Simulation summary

We ran r²SCAN on zirconium at the coincidence-lattice interface of molybdenum (110) with the tantalum-terminated (0001) face of WC-type TaN (areal solute density 1/1.05 nm⁻², commensurate 15:14 surface cells, θ = 0.4°, ε(TaN) = 1.4%, -0.7%) (remark: not checked against measurements; an idealized interface, with no sites tried inside the TaN; the host has moments that may be an artifact) and found that its free-surface segregation energy from a substitutional site in bulk Mo (negative if bound) (solute on the TaN fracture surface) is -0.29 eV.
When In in the Mo Σ17 (530)[001] symmetric tilt GB (bcc) (one solute per 0.87 nm² of boundary area) is calculated with r²SCAN (remark: not checked against measurements), the free-surface segregation energy from a substitutional site in bulk Mo (negative if bound) (solute left where the cleavage finds it) is -2.11 eV.
We ran r²SCAN on La at the coincidence boundary between Mo (001) and TiN (001) (areal solute density 1/0.79 nm⁻², commensurate 8:9 surface cells, θ = 45°, ε(TiN) = -0.7%, -0.7%) (remark: not checked against measurements; an idealized interface, with no sites tried inside the TiN) and found that its free-surface segregation energy from a substitutional site in bulk Mo (negative if bound) (solute on the TiN fracture surface) is -1.87 eV.
When Ni at the coincidence interface of Mo(110) with N-terminated wurtzite AlN(000-1) (one solute atom per 0.84 nm², matched at 6:5 surface cells, rotated by 19.5°, AlN strained by 1.4% and -0.6%) is calculated with r²SCAN (remark: not checked against measurements; an idealized interface, with no sites tried inside the AlN; includes a transfer of charge that parted faces wouldn't have), the free-surface segregation energy from a substitutional site in bulk Mo (negative if bound) (solute on the AlN fracture surface) is -2.05 eV.
We ran r²SCAN on Mg segregated to the coincidence interface between Mo(110) and Ti(0001) (1 solute per 1.05 nm², 15:14 surface unit cell match, twist angle 0.4°, Ti strain 1.4% and -0.6%) (remark: not checked against measurements; an idealized interface, with no sites tried inside the Ti; the partner has distorted; a lower, rearranged form isn't counted; the host has moments that may be an artifact) and found that its free-surface segregation energy from a substitutional site in bulk Mo (negative if bound) (solute on the Mo fracture surface) is -1.25 eV.